DFT results

PBEsol gives Co₄WTi (space group No. 216) (remark: doubtful) a density of states within about 0.2 eV of the Fermi energy of 1.585 states/eV per atom.
PW91 predicts that Ti₄CN₃ (space group No. 65) ((100) plane strained biaxially by +1%) has a density of states within about 0.2 eV of the Fermi energy of 0.386 states/eV per atom.
PBE gives TiTaMo6 (space group P4/mmm) (at 6 GPa) a density of states within about 0.2 eV of the Fermi energy of 0.573 states/eV per atom.
PBEsol predicts that NiCu2 (space group I4/mmm) (on the lattice of PtCu2) (remark: doubtful) has a density of states within about 0.2 eV of the Fermi energy of 0.663 states/eV per atom.